NbCs4O4 (I-4); r2SCAN; principal component of the electric field gradient at the oxygen nucleus -0.15 10²¹ V/m²; O quadrupolar asymmetry parameter ηQ 0.42; CQ(¹⁷O) 0.094 MHz